When F on O's site next to S on O's site in alpha-quartz SiO2 (space group P3221) (net spin 1 μB at charge 0 and 0 μB at charge -1, in a metastable form at charge 0) is calculated with DD-r²SCAN (remark: it has rearranged away from the named sites; one charge is never the lowest (negative U); one vibration describes it poorly; such values missed their lab check), the Huang-Rhys parameter for charge state 0, from the relaxed geometry of charge state -1 is 88, the ħω_eff, charge state q = 0, along the 0/-1 configuration coordinate is 20 meV, the Huang-Rhys parameter for charge state -1, from the relaxed geometry of charge state 0 is 110, the ħω_eff, charge state q = -1, along the 0/-1 configuration coordinate is 31 meV, the emission FWHM at 0 K for electron capture in charge state 0 is 0.52 eV and the full width at half maximum of the emission band at 0 K for hole capture at charge -1 is 0.50 eV.